DFT results

NbSi4C5 [P3m1], neutral Si vacancy (site 4 of 4), 70-atom cell by optB88-vdW => mean density of states in a window of roughly ±0.4 eV centred on EF 0.296 states/eV per atom
B2 In2 P1 Sb3 [P-4m2] by MS-PBEl => mean density of states in a window of roughly ±0.4 eV centred on EF 0.102 states/eV per atom
Au2 Ni6 Pb3 Sn9 [Pm] by HSE06 => mean density of states in a window of roughly ±0.4 eV centred on EF 0.332 states/eV per atom
Cr2Pd9Zn [P4/mmm], Ti substituting for Cr, 1 in 8 by PBEsol (remark: not the ground state) => mean density of states in a window of roughly ±0.4 eV centred on EF 1.100 states/eV per atom, spin polarization near the Fermi level 36.68 %, net spin magnetic moment per cell 17.3 Bohr magnetons, largest local magnetic moment (spin contribution) 2.804 Bohr magnetons
Pd2 Se3 [R-3c], S_Se defect, 1/24 substitution by r2SCAN => mean density of states in a window of roughly ±0.4 eV centred on EF 0.507 states/eV per atom
Sc4PdGa3 [P4/mmm], neutral Sc vacancy (14-fold site), 32-atom cell by PBEsol => mean density of states in a window of roughly ±0.4 eV centred on EF 0.577 states/eV per atom
RhPb2 [I4/mcm] by OFR2 => mean density of states in a window of roughly ±0.4 eV centred on EF 0.580 states/eV per atom
A15 Mo3Sn [Pm-3n], Lu substituting for Mo, 1 in 24 by HSE06 => mean density of states in a window of roughly ±0.4 eV centred on EF 0.441 states/eV per atom